DFT results

Compound	Method	Remark	Net Bader charge on the adsorbate [e]	Work function change on adsorption (one adsorbate per 1.02 nm²) [eV]	Highest harmonic wavenumber of the adsorbate [cm-1]
RuHCl(CO)3* on Ru(0001)	rev-vdW-DF2	a ligand is bound by another atom than usual; some starts fell apart, so it may be short-lived	-1.18	0.38	2019